DFT results

We ran optB88-vdW//rev-vdW-DF2 on atomic Si adsorbed on the Al/Cu-terminated (001) surface of η2-CuAl (axis setting b < c < a) (1.23 nm² surface supercell) (remark: not checked against measurements; lies above a mixture of thinner and denser layers in rev-vdW-DF2) and found that its mean energy of formation per adsorbate from SiH4(g) and H2(g) at 8.1 per nm² is 0.04 eV.
When the etch step (*N)(*O)2Si(NH2) + HF(g) → (*N)(*O)2SiF + NH3(g) (HF replacing NH2) on amorphous Si2N2O with NH2, OH and NH surface densities of 1.7, 3.4 and 3.4 nm⁻², respectively (Si site, starting coordination 2 O (1.63, 1.64 Å) + 2 N (1.71, 1.72 Å), rupture of the 1.71 Å bond, lateral cell area 1.18 nm²) is calculated with r²SCAN+rVV10 (remark: not checked against measurements; one patch of a glass that a learned potential made; one site of one small amorphous model; the surface is metastable, as it has a lower form), the energy change on adsorption of the intact reactant (negative if bound) is -0.99 eV.